Simulation summary

formula & symmetry & theory & result \\
\hline
Co9YZr2 & No. 166 & r²SCAN & density 8.07 g/cm³ \\
Au3Mg5 & No. 140 & r²SCAN & minimum magnesium–gold bond distance d_min 2.72 Å \\
CoO6SbZr & No. 102 & r²SCAN+U shifted to the HSE06 gap & refractive index in the long-wavelength limit 2.16; electronic part of the relative permittivity (εel) 4.67; optical constant n at 589 nm 2.27; optical birefringence (λ → ∞) 0.041; optical anisotropy Δn (589 nm) 0.028; νd 12 \\
IrNi2Si & No. 123 & r²SCAN & Fermi-level DOS projected onto Ni 3d orbitals (per eV per Ni atom) 0.47; Fermi-level DOS projected onto Ir 5d orbitals (per eV per Ir atom) 0.49; Fermi-level DOS projected onto Si 3p orbitals (per eV per Si atom) 0.070 \\
CeN4PaSr2 & No. 10 & r²SCAN & net magnetic moment μ 0.11 μB/atom \\
P2Sb2TiZr3 & No. 156 & r²SCAN & minimum titanium–phosphorus bond distance d_min 2.49 Å; minimum zirconium–phosphorus bond distance d_min 2.59 Å; minimum titanium–antimony bond distance d_min 2.84 Å; minimum zirconium–antimony bond distance d_min 2.95 Å \\
La3Fe2Si4 & C2/m & r²SCAN & net magnetic moment μ 0.00 μB/atom \\
CdIn2Se2Te2 & No. 1 & r²SCAN+rVV10 & formation energy -0.58 eV/atom \\
CrLuO4 & No. 98 & r²SCAN+U & occupation n_5d per Lu atom 1.1; occupied Lu 5d band center relative to the valence band maximum -4.71 eV; occupation n_4f per Lu atom 14; occupied Lu 4f band center relative to the valence band maximum -3.42 eV; occupation n_3d per Cr atom 3.9; occupied Cr 3d band center relative to the valence band maximum -4.94 eV \\
CuH2Ti2 & No. 139 & r²SCAN & average Bader volume of Ti 10.2 Å³; average Bader volume of Cu 18.2 Å³; average Bader volume of H 5.7 Å³ \\
Hf2Co3 & Cmce & r²SCAN & mean atomic volume 14.9 A^3/atom \\
SrLa5Se8 & I-4 & r²SCAN+rVV10 & mean atoms-in-molecules (AIM) charge on Sr 1.48 e; mean atoms-in-molecules (AIM) charge on La 1.77 e; mean atoms-in-molecules (AIM) charge on Se -1.29 e \\